{"formula": "rock-salt KI", "lab value": "band gap = 6.0 eV (rocksalt)", "xc": "PBEsol", "calculated E_gap [eV]": 3.86}